DFT results

Within DFT-PBEsol, Sb substituting for W in WAlO4 in C2/m (1 in 6) (remark: doubtful) is found to have a net spin moment of the cell of 0.450 μB and a largest spin moment on one atom of 0.068 μB.
Nb substituting for Mo in Ni2Mo3O8 in P63mc (1 in 6) was studied in PBEsol+U (remark: doubtful: the cells may differ in a second way, such as a distortion that only some of them made, so their differences needn't come from the stated change), where its net spin moment of the cell equals 9 μB.
Cadmium replacing gallium (next to 1 In, 1 S and 2 Se) in a sheet of In3GaSe3S (on 1 of 4 sublattice sites) was studied in DFT-r2SCAN, where its net spin moment of the cell equals 1 μB and its largest spin moment on one atom equals 0.115 μB.
Phosphorus replacing sulfur (next to 1 Pd and 2 Sn) in PdSnS4 in C2/m, no. 12 (on 1 of 36 sublattice sites) was studied in r2SCAN+rVV10 (remark: doubtful: the moment doesn't fit the electron count, so bands are partly filled on this k-mesh), where its net spin moment of the cell equals 0.750 μB and its largest spin moment on one atom equals 0.263 μB.
A neutral Ge vacancy (next to 4 Ge) in Ge2Si in P31m (36-atom cell) was studied in B3PW91 (remark: doubtful), where its net spin moment of the cell equals 0.000 μB.
Within AM05, scandium replacing zinc (site 2 of 2) in 4H-zinc sulfide in P6_3mc, no. 186 (on 1 of 16 sublattice sites) (remark: doubtful: the moment doesn't fit the electron count, so bands are partly filled on this k-mesh) is found to have a net spin moment of the cell of 0.890 μB and a largest spin moment on one atom of 0.502 μB.
Zinc replacing indium in Rb2NaInI4 in P2/m, no. 10 (on 1 of 4 sublattice sites) was studied in DFT-PBEsol, where its net spin moment of the cell equals 1 μB and its largest spin moment on one atom equals 0.478 μB.
Sulfur replacing oxygen (site 2 of 2) in chromium dioxide (CrO2) in Pnma, no. 62 (12.5% S-doped) was studied in LAK (remark: doubtful: the k-mesh, or the interpolation on it, may be too coarse), where its net spin moment of the cell equals 8.511 μB.
A neutral Zn vacancy in RbKZnGe in Amm2 (32-atom cell) was studied in DFT-PBEsol (remark: doubtful), where its net spin moment of the cell equals 0.246 μB and its largest spin moment on one atom equals 0.025 μB.
Within OFR2, a neutral indium antisite on the phosphorus site (site 1 of 7) in In3Ga5P7As in Pmm2, no. 25 (periodic cell with 32 atoms) (remark: doubtful) is found to have a net spin moment of the cell of 0.222 μB and a largest spin moment on one atom of 0.038 μB.
Within LAK, phosphorus replacing sulfur (site 1 of 2) in Ga8TeSe5S2 in P1, no. 1 (on 1 of 4 sublattice sites) (remark: doubtful: the moment doesn't fit the electron count, so bands are partly filled on this k-mesh) is found to have a net spin moment of the cell of 0.556 μB and a largest spin moment on one atom of 0.073 μB.
A neutral germanium vacancy defect in calcium metagermanate (CaGeO3) in R-3, no. 148 (periodic cell with 40 atoms) was studied in DFT-r2SCAN (remark: doubtful: two programs disagree under PBEsol), where its net spin moment of the cell equals 4 μB.